DFT results

[HSE] CoPt2 [I41/amd]: calculated energy gap = 0.0 eV
[GGA-PBEsol] B11 AuTi(100) slab [No. 129], 6.6 Å thin film: density of states within about 0.2 eV of the Fermi energy = 1.209 states/eV per atom
[GGA-PBEsol] Mo2C [No. 162], point defect Au_Mo, x_Au = 16.7%: density of states within about 0.4 eV of the Fermi energy = 0.528 states/eV per atom
[vdW-DF3-opt2] Zr2RuGa3 [P63/mmc], (10-10) surface, 9.0 Å film: density of states within about 0.2 eV of the Fermi energy = 0.884 states/eV per atom
[r²SCAN] Ni3Pt4W2 [No. 12]: density of states within about 0.4 eV of the Fermi energy = 0.520 states/eV per atom
[r2SCAN+rVV10] Co3Sc2Si [No. 194]: density of states within about 0.4 eV of the Fermi energy = 0.921 states/eV per atom
[r2SCAN+rVV10] Al2CuCoRu2(110) slab [No. 123], 8.2 Å thin film: WF = 4.9 eV
[GGA-PBEsol] AuPd2Cr [No. 123], point defect Li_Au, substituted fraction x = 1/8: density of states within about 0.4 eV of the Fermi energy = 0.875 states/eV per atom, spin polarization ratio near the Fermi energy = 75.22 %, total spin moment per cell = 26.38 Bohr magnetons, highest spin moment of any atom = 3.211 Bohr magnetons